Calculated properties

When Mg6InGa5(010) surface (C2/m) (thickness t = 12.9 Å) is calculated with DFT-PBEsol (remark: doubtful), the electronic density of states near the Fermi level (within about 0.2 eV) is 0.396 states/eV per atom.

We ran rVV10 on NiSeS (R-3m) and found that its electronic density of states near the Fermi level (within about 0.2 eV) is 0.492 states/eV per atom, its Hill-averaged shear modulus G_H is 21.23 GPa, its modulus of elasticity (Hill average) is 57.39 GPa, its elastic constant C11 is 135.8 GPa, its elastic constant C12 is 72.61 GPa and its elastic constant C13 is 45.46 GPa.

When the (010) surface of AuAsTe (P-1) (10.7 Å film) is calculated with hybrid DFT (HSE06), the electronic density of states near the Fermi level (within about 0.2 eV) is 0.271 states/eV per atom.

We ran DFT (LDA) on lead(IV) oxide(001) surface (Pnma) (thickness t = 14.1 Å) (remark: doubtful: the cells may differ in a second way, such as a distortion that only some of them made, so their differences needn't come from the stated change) and found that its E_vac − E_CBM is 8.06 eV.

When the (100) surface of WRh2Co (Ama2) (8.5 Å film) is calculated with DFT (r2SCAN), the electronic density of states near the Fermi level (within about 0.2 eV) is 0.616 states/eV per atom, the spin polarisation in the vicinity of the Fermi level is -28.59 % and the largest on-site spin moment is 1.543 Bohr magnetons.

When a neutral La vacancy in LaAsS (Pnma) (48-atom cell) is calculated with MS1, the theoretical electronic gap between occupied and empty levels is 0.000 eV.

When the Ag_Ca defect in Ca2Cu3O5 (Cmmm) (1-in-8 replacement) is calculated with DFT-PBEsol, the ΔE_sub is 6.35 eV.

When the (110) surface of TiIrCoAl (P4mm) (4.3 Å film) is calculated with SG4, the work function is 4.62 eV.

When the neutral v_Sn defect in Ti3SnC (Cmcm) (supercell size: 30 atoms, reference: pure elements) is calculated with SevenNet-l3i5 (machine-learned potential), the formation enthalpy is 2.29 eV.

We ran vdW-DF3-opt1 on the Ge_Au defect in Nb3Au2 (I4/mmm) (1-in-10 replacement) and found that its electronic density of states near the Fermi level (within about 0.4 eV) is 0.603 states/eV per atom.

When SnSi6C(010) surface (Cm) (thickness t = 3.6 Å) is calculated with rev-vdW-DF2, the theoretical VBM–CBM gap is 0.54 eV.

We ran SevenNet-l3i5 (machine-learned potential) on the neutral v_Ba defect (10-fold site) in Ba2GaSnAs (P-1) (supercell size: 30 atoms, reference: pure elements) (remark: doubtful: a label or description may not fit the structure that was computed) and found that its formation enthalpy is 2.83 eV.

When Zr2PdGe2 (C2/m) is calculated with HISS, the electronic density of states near the Fermi level (within about 0.4 eV) is 0.354 states/eV per atom.

When As substituting for Te (site 1 of 4) in Cd7Se3Te4 (R3m) (1 in 12) is calculated with DFT (r2SCAN), the cell parameter a is 4.482 Å, the cell length c is 77.36 Å, the mean dopant-site bond length (CN = 4) is 2.591 Å and the lattice volume change on a per-atom basis is -1.170 %.

When double perovskite barium holmium niobate(110) surface (thickness t = 8.9 Å) is calculated with DFT-PBEsol, the work function is 4.09 eV.

When the (010) surface of CaAgGe2 (Pnma) (10.8 Å film) is calculated with hybrid DFT (HSE06), the work function is 3.69 eV.

When the (110) surface of Ru2AuAl3 (P4/mmm) (10.9 Å film) is calculated with DFT (LDA) (remark: doubtful: it includes the strain energy of another functional's geometry), the surface energy γ is 2.01 J/m².

When Au3Cu2In(010) surface (Cmmm) (thickness t = 19.4 Å) is calculated with r2SCAN+SOC, the electronic density of states near the Fermi level (within about 0.2 eV) is 0.305 states/eV per atom.

We ran hybrid DFT (HSE06) on TiRu2Ni3Al4(110) surface (P4mm) (thickness t = 6.3 Å) and found that its work function is 4.63 eV.

We ran HISS on BaCo2F6(11-20) surface (P-31m) (thickness t = 8.0 Å) and found that its theoretical VBM–CBM gap is 6.15 eV.

We ran DFT-PBEsol on the (110) surface of Cu2STe (I-42d) (5.8 Å film) and found that its theoretical VBM–CBM gap is 0.00 eV.

We ran PBEsol+D3(BJ) on Mg3Zn2SSe4 (C2) and found that its electron effective mass is 0.16 m₀.

When MgCd3Se4 (P-43m) is calculated with MACE-MPA-0+D3(BJ) (machine-learned potential), the Hill-averaged shear modulus G_H is 12.70 GPa, the modulus of elasticity (Hill average) is 34.83 GPa, the elastic constant C11 is 53.81 GPa, the elastic constant C12 is 40.93 GPa, the elastic constant C44 is 19.95 GPa and the Hill-averaged Poisson ratio is 0.372.

When CdSnGe2O6(001) surface (C2/c) (thickness t = 7.9 Å) is calculated with DFT-PBEsol, the IP is 5.39 eV.